Simulation summary

r2SCAN molecular dynamics predicts that a knocked-on oxygen atom in hafnium oxide (HfO2) (monoclinic baddeleyite structure, axes a < b < c, β = 99°, bonded to 4 Hf, 192-atom cell at 0 K, kicked about 3° off the line of one of its bonds, towards that neighbour, 3° from pointing at a bonded neighbour, 53° from the c axis, on a line that passes 0.1 Å from the Hf atom 2.1 Å ahead, one trajectory after a recoil of 35.7 eV) (remark: the pseudopotentials are a few % off in the closest collision) has a distance of the struck atom from its site (at 312.71 fs) of 3.93 Å and a distance of the struck atom from its site (at 470.2 fs) of 4.35 Å. r2SCAN molecular dynamics gives a recoiling N atom in Si3N4 (β-Si3N4 structure, on a threefold axis, bonded to 3 Si, 182-atom cell at 0 K, kicked along [0.03 -0.27 0.24 1], 41° from pointing at a bonded neighbour, on a line that passes 0.9 Å from the N atom 2.7 Å ahead, one trajectory after a recoil of 17.2 eV) a distance of the struck atom from its site (at 27.54 fs) of 1.81 Å, a distance of the struck atom from its site (at 38.78 fs) of 2.07 Å, a distance of the struck atom from its site (at 59.83 fs) of 2.14 Å, a distance of the struck atom from its site (at 87.72 fs) of 1.96 Å, a distance of the struck atom from its site (at 129.83 fs) of 1.82 Å and a distance of the struck atom from its site (at 195.26 fs) of 2.24 Å. r2SCAN molecular dynamics gives a recoiling Si atom in Si (Fd-3m) (bonded to 4 Si, 144-atom cell at 0 K, kicked along [1 0.47 0.85], 16° from pointing at a bonded neighbour, on a line that passes 0.7 Å from the Si atom 2.3 Å ahead, one trajectory after a recoil of 14.3 eV) a distance of the struck atom from its site (at 37.02 fs) of 1.34 Å, a distance of the struck atom from its site (at 54.63 fs) of 1.53 Å and a distance of the struck atom from its site (at 86.34 fs) of 1.70 Å.